Computed values

Formula	Space group	Method	Electron effective mass m* [m_e]
ordered MgS₀.₈Te₀.₂	No. 119	DFT-PBEsol	0.26